Simulation summary

r²SCAN predicts that UB4 in P4/mbm has a cell parameter a of 7.096 Å and a unit cell dimension c of 4.013 Å. In the lab, it shows a = 7.075, c = 3.979 Å (UB4 type, X-ray diffraction).